{"formula": "one H atom captured in an O vacancy in a-InGaMgO_x (In:Ga:Mg = 1:1:1)", "xc": "HSE06", "remark": "a learned potential made the glass; not checked against measurements", "standard deviation over sites of the reaction energy per H of filling the vacancy from H2 gas (charge 0 when empty and +1 when filled, Fermi level at the conduction band minimum) [eV]": 0.45, "standard deviation over sites of the reaction energy per H of filling the vacancy from H2 gas (charge +2 when empty and +1 when filled, Fermi level at the conduction band minimum) [eV]": 0.47}
{"formula": "H at an O vacancy site in amorphous In Nb oxide with In and Nb in the atomic ratio 5:1", "xc": "HSE06", "remark": "a learned potential made the glass; not checked against measurements", "standard deviation over sites of the reaction energy per H of filling the vacancy from H2 gas (charge 0 when empty and +1 when filled, Fermi level at the conduction band minimum) [eV]": 0.37, "standard deviation over sites of the reaction energy per H of filling the vacancy from H2 gas (charge +2 when empty and +1 when filled, Fermi level at the conduction band minimum) [eV]": 0.23}
{"formula": "one H atom captured in an O vacancy in a-InGaZnO_x (In:Ga:Zn = 4:1:1)", "xc": "HISS", "remark": "a learned potential made the glass; not checked against measurements", "standard deviation over sites of the reaction energy per H of filling the vacancy from H2 gas (charge 0 when empty and +1 when filled, Fermi level at the conduction band minimum) [eV]": 0.19}